DFT results

With r2SCAN meta-GGA, we obtain for CuAl4Si (space group I41/amd) a phonon-limited in-plane resistivity ρ<sub>ab</sub> at 300 K of 12.48 μΩ-cm, a phonon-limited electrical resistivity ρ<sub>c</sub> at 300 K of 13.08 μΩ-cm, a λ of 0.376 and a conduction-electron mean free path at 300 K of 11.44 nm. With DD-PBE0, we obtain for Ba<sub>2</sub>TiOS<sub>3</sub> (space group Immm, #71) a theoretical bandgap energy of 1.70 eV.